{"formula": "Mg3TaN3", "sg": "Cmcm", "xc": "DFT-r2SCAN", "longest N–neighbour distance in the first coordination sphere [Å]": 2.388}